## YNiSn intermetallic in P31m, neutral point defect V_{Ni} (next to 6 Sn and 3 Y), vs. pure elements, 27 atoms/cell
PBEsol results
defect formation enthalpy ΔH_f: 1.42 eV

## Pt4Sn in I4/m
PBEsol results
density of electronic states g(E) within roughly 0.2 eV on either side of the Fermi level: 0.744 states/eV per atom

## PbCd3Se2Te2 in Amm2, (010) face, thickness t = 5.0 Å
LDA results
electron affinity χ: 4.49 eV

## VSn2 in P6422
PBEsol results
magnetic moment: 0.14 Bohr magnetons per atom